First-principles data

| Compound | Symmetry | System | Theory | Remark | Result |
|---|---|---|---|---|---|
| hexagonal Sr5Mg | P-62m, no. 189 | (10-10) face, 18.2 Å thick film | BLYP | doubtful | density of states within about 0.2 eV of the Fermi energy 0.696 states/eV per atom |
| tetragonal InSn3Se4 | P4/mmm, no. 123 | (110) face, 5.9 Å thick film | HSE | - | density of states within about 0.2 eV of the Fermi energy 0.139 states/eV per atom |
| orthorhombic Zr2CoSi | Pmc21, no. 26 | (010) face, 15.9 Å thick film | optB88-vdW | - | density of states within about 0.2 eV of the Fermi energy 1.081 states/eV per atom |
| Ti3Ir2NiIn2Al | Amm2 | (010) surface, 19.0 Å film | HSE12 | - | density of states within about 0.2 eV of the Fermi energy 0.248 states/eV per atom |
| rhombohedral CoAgCu5 | R3m, no. 160 | - | LDA | - | density of states within about 0.2 eV of the Fermi energy 0.527 states/eV per atom; near-EF spin polarization -39.51 %; maximum local spin moment 1.516 μ_B |
| rhombohedral CaYTeSe | R3m, no. 160 | (11-20) face, 6.3 Å thick film | LDA | - | density of states within about 0.2 eV of the Fermi energy 0.626 states/eV per atom |
| orthorhombic lithium ozonide (LiO3) | Imm2, no. 44 | (010) face, 5.0 Å thick film | HSE | - | density of states within about 0.2 eV of the Fermi energy 0.131 states/eV per atom |
| tetragonal W2IrPt | P4/mmm, no. 123 | (110) face, 3.9 Å thick film | GGA-PBEsol | doubtful | density of states within about 0.2 eV of the Fermi energy 0.640 states/eV per atom |
| Zr2Ag3 | P4/nmm | (100) surface, 5.2 Å film | GGA-PBEsol | - | density of states within about 0.2 eV of the Fermi energy 1.035 states/eV per atom |
| orthorhombic Cu2AsSe2S | Cmc21, no. 36 | (010) face, 7.3 Å thick film | HSE12 | - | density of states within about 0.2 eV of the Fermi energy 0.337 states/eV per atom |
| hexagonal magnesium silicide (Mg2Si) | P-62m, no. 189 | (10-10) face, 6.1 Å thick film | LDA | doubtful | density of states within about 0.2 eV of the Fermi energy 0.600 states/eV per atom |
| tetragonal Zr2Al3 | P4/m, no. 83 | (110) face, 14.0 Å thick film | GGA-PBEsol | - | density of states within about 0.2 eV of the Fermi energy 0.683 states/eV per atom |